Computed values

Te2S (C2, monoclinic) / MACE-MPA-0+D3(BJ) (machine-learned potential) (remark: doubtful: this method may have relaxed the cell to another structure than the given one) / bulk modulus 57 GPa
ordered Zn0.25Cd0.75O (P-43m, cubic) / PBEsol / bulk modulus 114 GPa